Calculated properties

formula	system	functional	remark	result
α-cristobalite SiO2(101) with a surface fluorine density of 4.9 nm⁻²	etch step (*O)3SiF + HF(g) + H2O(g) → (*O)2SiF2 + *OH + H2O(g) (HF breaking the Si-O back bond, with H2O as the proton's relay), 1.63 nm² cell	rev-vdW-DF2//r2SCAN+rVV10	not checked against measurements	simultaneous adsorption energy of both reactant molecules (below zero when bound) -0.84 eV; ΣE(isolated products) − ΣE(isolated reactants) 0.20 eV; net energy change from separated reactants to separated products at the best site located -0.30 eV; adsorbed product complex energy with respect to the isolated reactants -0.39 eV
Si(110), with one F on each top Si atom	etch step (*Si)(*SiF)2SiF + H2O(g) + H2O(g) → (*Si)(*SiF)2Si(OH) + HF(g) + H2O(g) (H2O replacing F, with a second H2O as the proton's relay), 1.25 nm² cell	rev-vdW-DF2//r2SCAN+rVV10	not checked against measurements	simultaneous adsorption energy of both reactant molecules (below zero when bound) -1.04 eV; ΣE(isolated products) − ΣE(isolated reactants) 0.18 eV; adsorbed product complex energy with respect to the isolated reactants -0.29 eV; energy change on desorption of both gaseous product molecules 0.47 eV